Simulation summary

## Sr3ZnO4 in Amm2, on the lattice of Ba3ZnO4
DFT-r2SCAN results
onset of strong absorption (10 per μm): 3.076 eV
reflectance at 589 nm: 11.94 %
refractive index at 589 nm: 2.052
extinction coefficient at 589 nm: 0.071
refractive index at 193 nm: 1.677
extinction coefficient at 193 nm: 0.988